| Crystal | Space group | Case | Functional | Remark | Result |
|---|---|---|---|---|---|
| BaLaTe2 | P4/mmm | neutral Ba-on-La antisite, 32-atom cell | DFT (PBEsol) | - | average DOS within approximately ±0.4 eV of the Fermi level 0.475 states/eV per atom |
| Ba3ZrRu2O9 | P63/mmc | P substituting for O (next to 2 Ru), 1 in 18 | DFT (PBEsol) | - | average DOS within approximately ±0.4 eV of the Fermi level 0.421 states/eV per atom |
| intermetallic Ta<sub>2</sub>Nb<sub>3</sub>Ni | R-3m, rhombohedral | - | BEEF-vdW | - | average DOS within approximately ±0.4 eV of the Fermi level 1.048 states/eV per atom |
| Fe<sub>6</sub>Ge<sub>2</sub>Si | P31m, trigonal | - | r2SCAN-L | - | average DOS within approximately ±0.4 eV of the Fermi level 0.578 states/eV per atom; spin polarization P close to the Fermi level -64.67 %; highest spin moment of any atom 2.445 Bohr magnetons |
| Ni<sub>3</sub>Si<sub>4</sub> (nickel silicide) | R-3m, rhombohedral | Al-on-Si substitution (6-fold site), sublattice concentration 1/16 | HISS | - | average DOS within approximately ±0.4 eV of the Fermi level 0.223 states/eV per atom |
| intermetallic Au<sub>3</sub>Ag<sub>2</sub>In<sub>3</sub> | C2/m, monoclinic | Pb-on-In substitution (next to 4 Ag and 6 Au), sublattice concentration 1/9 | optB88-vdW | - | average DOS within approximately ±0.4 eV of the Fermi level 0.306 states/eV per atom |
| SiSn | P2/m, monoclinic | neutral Sn vacancy (next to 3 Si and 1 Sn), 24 atoms per supercell | DFT (PBEsol) | - | average DOS within approximately ±0.4 eV of the Fermi level 0.281 states/eV per atom |
| intermetallic La<sub>3</sub>InSn<sub>3</sub> | P-1, triclinic | - | HSE06 hybrid DFT | - | average DOS within approximately ±0.4 eV of the Fermi level 0.531 states/eV per atom |
| intermetallic Cu<sub>3</sub>Zn | C2/m, monoclinic | neutral Cu vacancy (site 3 of 3), 32 atoms per supercell | r2SCAN+D3(BJ)-ATM | - | average DOS within approximately ±0.4 eV of the Fermi level 0.264 states/eV per atom |
| intermetallic Rh<sub>3</sub>Mg<sub>2</sub>In | P4/mmm, tetragonal | - | HSEsol | - | average DOS within approximately ±0.4 eV of the Fermi level 0.298 states/eV per atom |
| Hf2Ta2C3N | Pmmm | neutral Hf vacancy (next to 4 C and 2 N), 32-atom cell | HSE06 hybrid DFT | - | average DOS within approximately ±0.4 eV of the Fermi level 0.152 states/eV per atom |
| CaLa<sub>2</sub>Cu<sub>4</sub>Si<sub>4</sub> (calcium lanthanum copper silicide) | Immm, orthorhombic | - | HSE06 hybrid DFT | - | average DOS within approximately ±0.4 eV of the Fermi level 0.326 states/eV per atom |
| CaCu<sub>2</sub>O<sub>3</sub> (calcium copper oxide) | Pmmn, orthorhombic | - | WC | - | average DOS within approximately ±0.4 eV of the Fermi level 0.283 states/eV per atom |
| ScZrSnC (scandium zirconium tin carbide) | P-6m2, hexagonal | - | AM05 | - | average DOS within approximately ±0.4 eV of the Fermi level 0.360 states/eV per atom |
| intermetallic Ca<sub>2</sub>RuIrSn<sub>4</sub> | Amm2, orthorhombic | Ag-on-Ir substitution, sublattice concentration 1/4 | r2SCAN+rVV10 | - | average DOS within approximately ±0.4 eV of the Fermi level 0.427 states/eV per atom |
| Zr3NiCu2Al3 | P31m | Fe substituting for Cu, 1 in 6 | HSE06 hybrid DFT | - | average DOS within approximately ±0.4 eV of the Fermi level 0.412 states/eV per atom |
| SrPt<sub>3</sub>Si<sub>2</sub> (strontium platinum silicide) | P6<sub>3</sub>/mmc, hexagonal | - | OFR2 | - | average DOS within approximately ±0.4 eV of the Fermi level 0.369 states/eV per atom |
| Ta4CoAl | P4/mcc | neutral Co-on-Al antisite, 24-atom cell | DFT (PBEsol) | - | average DOS within approximately ±0.4 eV of the Fermi level 0.935 states/eV per atom |
| Y<sub>2</sub>GaSnGe (yttrium gallium tin germanide) | Cm, monoclinic | - | r2SCAN meta-GGA | - | average DOS within approximately ±0.4 eV of the Fermi level 0.463 states/eV per atom; G<sub>H</sub> 36.53 GPa; E<sub>Hill</sub> 93.91 GPa; Y<sub>2</sub>GaGe<sub>2</sub>–Y<sub>2</sub>GaSn<sub>2</sub> mixing energy (Immm endmembers as reference) 20.86 meV atom⁻¹; Poisson's ratio (Voigt–Reuss–Hill average) 0.285; longitudinal sound speed in the polycrystalline material 4.433 km s⁻¹ |
| intermetallic YRhInGa<sub>4</sub> | P4/mmm, tetragonal | - | r2SCAN+SOC | - | average DOS within approximately ±0.4 eV of the Fermi level 0.276 states/eV per atom |
| BaPd4BiP2 | P4/mmm | Sb substituting for Bi, 1 in 4 | r2SCAN+SOC | - | average DOS within approximately ±0.4 eV of the Fermi level 0.585 states/eV per atom |
| TaW<sub>4</sub>N<sub>5</sub> (tantalum tungsten nitride) | P-6m2, hexagonal | - | HSE06 hybrid DFT | - | average DOS within approximately ±0.4 eV of the Fermi level 0.372 states/eV per atom |
| NbS | P-3m1 | Sc substituting for Nb, 1 in 18 | r2SCAN meta-GGA | - | average DOS within approximately ±0.4 eV of the Fermi level 0.555 states/eV per atom |
| YAu2Ga2 | I4/mmm | - | WC | - | average DOS within approximately ±0.4 eV of the Fermi level 0.458 states/eV per atom |
| intermetallic Ca<sub>2</sub>NiSn<sub>2</sub> | C2/m, monoclinic | Al-on-Sn substitution (9-fold site), sublattice concentration 1/12 | optPBE-vdW | - | average DOS within approximately ±0.4 eV of the Fermi level 0.584 states/eV per atom |
| intermetallic Mg<sub>3</sub>RhPt<sub>2</sub> | P-3m1, trigonal | - | DFT-LDA | - | average DOS within approximately ±0.4 eV of the Fermi level 0.246 states/eV per atom |
| CN<sub>4</sub>Nb<sub>2</sub>Ti<sub>3</sub> | C2/m, monoclinic | Hf-on-Ti substitution (next to 2 C and 4 N), 16.7% Hf substitution | DFT-LDA | doubtful: the cells may differ in a second way, such as a distortion that only some of them made, so their differences needn't come from the stated change | average DOS within approximately ±0.4 eV of the Fermi level 0.357 states/eV per atom |
| intermetallic AlNi<sub>6</sub>Cu | P4/mmm, tetragonal | - | r2SCAN meta-GGA | - | average DOS within approximately ±0.4 eV of the Fermi level 0.848 states/eV per atom; spin polarization P close to the Fermi level -55.62 %; highest spin moment of any atom 0.605 Bohr magnetons |
| C<sub>5</sub>NbSi<sub>3</sub>Ta | P3m1, trigonal | Sb-on-Ta substitution, sublattice concentration 1/4 | HSE06 hybrid DFT | - | average DOS within approximately ±0.4 eV of the Fermi level 0.187 states/eV per atom |
| intermetallic TiNbMo<sub>2</sub>Al<sub>12</sub> | I4/mmm, tetragonal | neutral N in an interstitial position, 32 atoms per supercell | DFT (PBEsol) | - | average DOS within approximately ±0.4 eV of the Fermi level 0.338 states/eV per atom |
| hexagonal GePd<sub>2</sub> | - | Ag-on-Pd substitution (11-fold site), 5.56% Ag substitution | r2SCAN meta-GGA | - | average DOS within approximately ±0.4 eV of the Fermi level 0.193 states/eV per atom |
| UMoC<sub>2</sub> (uranium molybdenum carbide) | Pnma, orthorhombic | W-on-Mo substitution, 25% W substitution | r2SCAN+SOC | - | average DOS within approximately ±0.4 eV of the Fermi level 0.933 states/eV per atom |